Simulation summary

Formula	Case	Method	Remark	Result
a-ZrSiO<sub>4</sub>	one H2O molecule, most stable site in a single supercell, center 2.42 Å from the nearest unperturbed host atom, shortest guest–host distance d(H–O) = 1.60 Å, static	r2SCAN+rVV10	a learned potential made the glass; bonds of the glass change; for the intact gas, which may also react with the glass	sum of the net Bader charges of the molecule's atoms 0.01 e; length of the molecule's longest bond 1.007 Å; displacement of the most displaced atom of the amorphous host 0.71 Å; E<sub>strain</sub> (glass) 0.58 eV; strain energy remaining after removal of the gas 0.04 eV
a-Na<sub>2</sub>Si<sub>2</sub>O<sub>5</sub>	one N2 molecule, most stable site in a single supercell, center 2.44 Å from the nearest unperturbed host atom, shortest guest–host distance d(N–Na) = 2.48 Å, static	r2SCAN+rVV10	a learned potential made the glass	sum of the net Bader charges of the molecule's atoms -0.04 e; internuclear distance of the molecule's bond 1.110 Å; displacement of the most displaced atom of the amorphous host 0.24 Å; E<sub>strain</sub> (glass) 0.09 eV
a-Zr<sub>2</sub>Al<sub>2</sub>O<sub>7</sub>	one H2 molecule, most stable site in a single supercell, center 2.08 Å from the nearest unperturbed host atom, shortest guest–host distance d(H–O) = 1.94 Å, static	r2SCAN+rVV10	a learned potential made the glass; for the intact gas, which may also react with the glass	sum of the net Bader charges of the molecule's atoms -0.03 e; internuclear distance of the molecule's bond 0.763 Å; displacement of the most displaced atom of the amorphous host 0.22 Å; E<sub>strain</sub> (glass) 0.12 eV
normal-density SiO<sub>2</sub> continuous random network generated by bond switching	one HCl molecule, most stable site in a single supercell, center 3.18 Å from the nearest unperturbed host atom, shortest guest–host distance d(H–O) = 1.93 Å, static	r2SCAN+rVV10	the glass is a bond-switching model	sum of the net Bader charges of the molecule's atoms -0.01 e; internuclear distance of the molecule's bond 1.294 Å; displacement of the most displaced atom of the amorphous host 0.05 Å; E<sub>strain</sub> (glass) 0.02 eV
amorphous Si<sub>30</sub>B<sub>8</sub>O<sub>72</sub> (borosilicate glass, 4 B : 15 Si)	one HF molecule, at one cell's bottleneck, in a ring of 8 Si and 8 O atoms, centred 2.22 Å from the nearest atom of the undisturbed glass, closest contact H to O 1.70 Å, at the transition state	r2SCAN+rVV10	the glass is a bond-switching model	sum of the net Bader charges of the molecule's atoms -0.04 e; internuclear distance of the molecule's bond 0.950 Å; displacement of the most displaced atom of the amorphous host 0.44 Å; E<sub>strain</sub> (glass) 0.28 eV